Calculated properties

SnSiGe2 (R3m), (11-20) surface, 8.4 Å film, hydrogen-capped by optB86b-vdW => CBM depth below vacuum 3.81 eV